Computed values

Formula; System; Functional; Remark; Shift in the O K-edge absorption threshold with respect to the same atom without the defect [eV]; Shift in the center of gravity of the O K-edge absorption relative to the same atom without the defect [eV]
InGaZnO4 in a low-density amorphous state at 5.24 g/cm³; "O atom (neighbours Ga at 1.85 Å (which has 4 O), Zn at 1.91 Å (3 O), Zn at 2.06 Å (4 O), Zn at 2.08 Å (3 O); 3.04 Å from the defect) at an O vacancy (charge 0; the missing O was bonded to 1 Ga and 3 Zn; nearest metals Ga at 1.6 Å, Zn at 1.7 Å, Zn at 2.5 Å, Zn at 2.6 Å and Zn at 3.7 Å)"; LAK with a full core hole on r2SCAN geometries; "such values missed their lab check; a learned potential made the glass"; -0.10; 0.12